DFT results

Calculations on a surface W atom (bonded to H and 10 W, and to C of the adsorbate; level with the adsorbate-free surface's top heavy atom; one of 4 alike) beside reacted InMe3 (split into CH3In (on W) and 2 × CH3 (on W)) on uncovered (110) face of tungsten (surface coverage 0.88 nm⁻²) with RPBE ΔSCF on r²SCAN+rVV10 geometries (remark: its lab check passed, but had no case like this; other products may be lower) yield a W 4f7/2 core-level binding energy (CLBE, Fermi-level reference, aligned to one measured peak) of 31.24 eV and a ΔBE(W 4f7/2) vs. the substrate peak of -0.15 eV.